Calculated properties

| crystal | symmetry | case | method | height above the unrelaxed terrace [Å] | shortest I-Cu distance [Å] |
|---|---|---|---|---|---|
| Cu (copper) | Fm-3m | adsorbed I* on the (111) facet, fcc-hollow I, 3-fold coordinated by terrace Cu in the middle of a terrace 12.4 Å across, non-reconstructed (557) slab with close-packed A-type edges (square microfacets), 7.6 Å of step per adsorbate | PBEsol | 2.15 | 2.62 |